Computed values

Formula  Space group  Case  Theory  Remark  ²⁹Si a_iso [MHz]  Axial component b of the ²⁹Si hyperfine tensor (A∥ = a + 2b) [MHz]
diamond cubic Si  Fd-3m  Au on Si's site next to N on Si's site, charge 0, spin 1, about C3v symmetry, nucleus: Si with 4 Si at 2.34 to 2.36 Å, 3.84 Å from the atom with the most spin, mean of 6 alike  HSE06  the ground state is unsure; the isotropic part lacks core polarization  -8.07  -2.12
beta-silicon nitride  -  H–Si defect pair (H_i–Si_N), charge +1, spin 1/2, on the N site with 3 Si at a mean 1.74 Å, about Cs symmetry, nucleus: Si with 3 N at 1.72 to 1.75 Å and 1 Si at 2.19 Å, 2.19 Å from the atom with the most spin, mean of 2 alike  DD-PBE0 on HSE06 geometries  this charge is never the stable one; the isotropic part lacks core polarization  -24.1  -4.39
monoclinic hafnium oxide  -  vacancy–Si defect pair (v_O–Si_Hf), charge -1, spin 1/2, on the O site with 3 Hf at a mean 2.08 Å, about C1 symmetry, nucleus: Si with 2 O at 1.70 to 1.74 Å and 1 Hf at 2.75 Å, part of the defect and with the most spin  HSE06  the isotropic part lacks core polarization  -792  -63.6
zinc blende Si0.5Ge0.5  #216  vacancy–B defect pair (v_Si–B_Ge), an ordered alloy, charge -1, spin 1, about C3v symmetry, nucleus: Si with 4 Ge at 2.40 to 2.41 Å, 6.2 Å from the atom with the most spin, mean of 6 alike  HSE06  the ground state is unsure; the isotropic part lacks core polarization  -5.22  -1.14
alpha-quartz silica  -  N–N defect pair (N_O–N_O), charge +1, spin 1/2, about C1 symmetry, nucleus: Si with 3 O at 1.59 to 1.62 Å and 1 N at 1.87 Å, 1.87 Å from the atom with the most spin  PBEsol on HSE06 geometries  the isotropic part lacks core polarization  7.96  -1.61
4H-silicon carbide  -  C–B defect pair (C_i–B_Si), 4H polytype, charge 0, spin 1/2, on the hexagonal site of Si, about Cs symmetry, nucleus: Si with 4 C at 1.86 to 1.89 Å, 2.65 Å from the atom with the most spin, mean of 2 alike  PBEsol on HSE06 geometries  the isotropic part lacks core polarization  -71.6  -3.03
sinoite (disilicon dinitride oxide)  -  silicon–nitrogen divacancy (v_Si–v_N), charge +1, spin 1, about C1 symmetry, nucleus: Si with 1 O at 1.61 Å and 3 N at 1.70 to 1.95 Å, 6.61 Å from the atom with the most spin  HSE06  the isotropic part lacks core polarization  -6.82  -1.25
HfSiO4  I41/amd  P on Si's site, charge -2, spin 1/2, about C1 symmetry, nucleus: Si with 4 O at 1.66 to 1.75 Å and 1 P at 2.44 Å, 2.44 Å from the atom with the most spin  HSE06  this charge is never the stable one; the isotropic part lacks core polarization  -47.3  -5.07